Computed values

Experiment gives Nb (Im-3m) a = 3.3 Å (293 K, X-ray diffraction). When Nb is calculated with RPBE, the lattice constant a is 3.3295 Å.
When Ca-doped rocksalt Al0.75Sc0.25N with 6.25% cation substitution and charge-compensating vacancies on 2.08% of the nitrogen sites (relaxed lattice parameters and positions (zero stress), one Al33Sc12Ca3N47 SQS, no configurational averaging) is calculated with r²SCAN (remark: not checked against measurements), the lattice constant a is 4.237 Å.
We ran LDA on Zn-Ti codoped zincblende Al0.67Sc0.33N with 4.17% and 4.17% of the cations replaced, respectively (relaxed lattice parameters and positions (zero stress), one Al28Sc16Ti2Zn2N48 SQS, no configurational averaging) (remark: not checked against measurements) and found that its lattice constant a is 4.510 Å.
When Si-doped rutile TiO2 (2 Si replacing Ti in 8 formula units) (one special quasirandom structure, stress-free, monoclinic Cm, axes of the ideal rutile cell ordered a ≤ b) is calculated with GGA-PBEsol (remark: not checked against measurements), the lattice constant a is 4.527 Å, the lattice constant b is 4.527 Å, the lattice constant c is 2.880 Å, the volume per formula unit is 29.51 Å³ and the largest deviation of a cell angle from 90° is 1.3 degrees.